{"compound": "Nb2O6SrTa", "space_group": "Amm2", "system": "-1.6% [001] uniaxial strain", "method": "LDA", "density of states within about 0.2 eV of the Fermi level [states/eV per atom]": 0.322, "energy relative to the unstrained cell [meV/atom]": 3.022, "uniaxial stress, positive in tension [GPa]": -4.606}
{"compound": "Co2Mn2N", "space_group": "Cmmm", "system": "+1.5% [100] uniaxial strain", "method": "r²SCAN", "magnetic moment [μB per atom]": 1.7}
{"compound": "AlB5N6", "space_group": "R3", "system": "-1% [0001] uniaxial strain", "method": "PET-MAD-S 1.6 (machine-learned potential)", "energy relative to the unstrained cell [meV/atom]": 1.413, "uniaxial stress, positive in tension [GPa]": -6.860}
{"compound": "Mg4ZnCdO6", "space_group": "Pm", "system": "-1% biaxial strain in the (001) plane", "method": "r²SCAN", "electron effective mass [electron masses]": 0.32}
{"compound": "double perovskite Cs2AgInF6", "space_group": "Fm-3m", "system": "+3% uniaxial strain along [001]", "method": "PBE", "electron effective mass [electron masses]": 0.44}
{"compound": "BaSrTi2O6", "space_group": "Amm2", "system": "-0.75% uniaxial strain along [001]", "method": "LDA", "remark": "doubtful", "hole mass (harmonic mean over directions) [m_e]": 1.216}
{"compound": "La2CuS4", "space_group": "I4/mmm", "method": "PBE", "density of states within about 0.2 eV of the Fermi level [states/eV per atom]": 0.187}
{"compound": "Sr2TiTaO6", "space_group": "P4/mmm", "system": "+1.5% biaxial strain in the (001) plane", "method": "PET-MAD-S 1.6 (machine-learned potential)", "energy relative to the unstrained cell [meV/atom]": 6.882, "mean in-plane stress, positive in tension [GPa]": 5.671}